Computed values

bond-order (force field) predicts that rhombohedral Cd2SeTe (space group R3m, #160) has a Debye temperature from elastic wave velocities of 185.1 K.
PET-MAD-S 1.6 (machine-learned potential) gives orthorhombic Al3In2P2As3 (space group Imm2, #44) a Debye temperature from elastic wave velocities of 337.0 K.
PET-OMat-S (machine-learned potential) gives orthorhombic Ga4Zn (space group Ccce, #68) a Debye temperature from elastic wave velocities of 166.2 K.
DFT-PBEsol gives tetragonal GaInSe2 (space group P4/mmm, #123) a Debye temperature from elastic wave velocities of 219.1 K.
DFT-PBEsol predicts that orthorhombic ruthenium diphosphide (space group Pnnm, #58) (constrained to the RuAs2 lattice) has a Debye temperature from elastic wave velocities of 567.3 K.
DFT-r2SCAN predicts that hexagonal ZnCdK2P2 (space group P-6m2, #187) has a Debye temperature from elastic wave velocities of 301.6 K.
DFT-PBE predicts that monoclinic AlInSc4N6 (space group C2/m, #12) has a Debye temperature from elastic wave velocities of 744.5 K.
MACE-MPA-0 (machine-learned potential) gives In3Ga2AlSb6 (space group Cm) a Debye temperature from elastic wave velocities of 208.6 K.
DFT-PBEsol gives InAlN2 (space group P3m1) a Debye temperature from elastic wave velocities of 515.5 K.
DFT-PBEsol gives L12-ordered Pd3Ni a Debye temperature from elastic wave velocities of 344.7 K.
DFT (LDA) gives AlYO3 (space group P3m1) a Debye temperature from elastic wave velocities of 381.8 K.
AM05 gives wurtzite gallium monophosphide a Debye temperature from elastic wave velocities of 434.0 K. In experiments on GaP (sphalerite, F-43m), the Debye temperature is 446 K.